Simulation summary

rutile TiO2 (space group P42/mnm) (-0.75% biaxial strain in the (001) plane) was studied in MACE-MPA-0+D3(BJ) (machine-learned potential), where its strain energy per atom equals 1.282 meV/atom and its mean biaxial stress (tension positive) equals -2.640 GPa.
Pb5SSeTe3 (space group I4mm) (-0.8% uniaxial strain along [001]) was studied in DFT-PBE, where its strain energy per atom equals 0.456 meV/atom and its longitudinal stress in uniaxial tension (+) or compression (−) equals -0.592 GPa.
Pb6SeTe5 (space group C2/m, #12) (+2.4% (100) biaxial strain, out-of-plane dimension fixed) was studied in GFN1-xTB (tight binding), where its strain energy per atom equals 20.24 meV/atom and its mean biaxial stress (tension positive) equals 4.404 GPa.
PbMgLi2 (space group P63/mmc, #194) (under biaxial strain of +2.4% in the (10-10) plane) was studied in SevenNet-0 (machine-learned potential), where its strain energy per atom equals 3.583 meV/atom and its mean biaxial stress (tension positive) equals 1.014 GPa.